[PBEsol on HSE06 geometries] wurtzite ZnO, K replacing Zn, charge 0, spin 1/2, about Cs symmetry, nucleus: Zn with 4 O at 1.94 to 2.07 Å, 2.07 Å from the atom with the most spin (remark: another electronic state than HSE06's; the isotropic part lacks core polarization): isotropic part of the zinc-67 hyperfine coupling = -8.10 MHz, ⁶⁷Zn dipolar hyperfine coupling T (A∥ = a_iso + 2T) = 1.90 MHz
[HSE06] HfZrO4 (space group Pc), Zn on Hf's site, polar orthorhombic phase, Hf and Zr in alternate (001) planes, charge -1, spin 1/2, about C1 symmetry, nucleus: Zn with 6 O at 2.09 to 2.26 Å, part of the defect, 2.09 Å from the atom with the most spin (remark: this charge is never the stable one; the isotropic part lacks core polarization): isotropic part of the zinc-67 hyperfine coupling = -14.5 MHz, ⁶⁷Zn dipolar hyperfine coupling T (A∥ = a_iso + 2T) = 0.58 MHz
[r²SCAN on HSE06 geometries] alpha-Al2O3 (space group R-3c), complex formed by Zn replacing Al and a Cu interstitial, charge +1, spin 1/2, about C1 symmetry, nucleus: Zn with 6 O at 1.93 to 2.13 Å and 1 Cu at 2.18 Å, part of the defect, 2.18 Å from the atom with the most spin (remark: the isotropic part lacks core polarization): isotropic part of the zinc-67 hyperfine coupling = -6.83 MHz, ⁶⁷Zn dipolar hyperfine coupling T (A∥ = a_iso + 2T) = 0.16 MHz
[HSE06] rutile TiO2 (space group P42/mnm), Zn on Ti's site, charge -1, spin 1/2, about Cs symmetry, nucleus: Zn with 6 O at 2.05 to 2.11 Å, part of the defect, 2.11 Å from the atom with the most spin (remark: this charge is never the stable one; the isotropic part lacks core polarization): isotropic part of the zinc-67 hyperfine coupling = -9.97 MHz, ⁶⁷Zn dipolar hyperfine coupling T (A∥ = a_iso + 2T) = -0.54 MHz